Simulation summary

gallium carbide Ga<sub>4</sub>C<sub>3</sub> [R-3m, No. 166]
functional: PET-OMAD-S (machine-learned potential)
volume: 12.3 Å³/atom